formula & case & theory & remark & ¹⁷O quadrupole coupling constant (C_Q) [MHz] \\
\hline
amorphous form of InGaZnO$_{4}$ & O atom (bonded to 2 In and 1 Zn at 1.93 to 2.12 Å), defect-free, quenched sample 2 & LAK on r²SCAN geometries & such values missed their lab check; a learned potential made the glass & 4.73 \\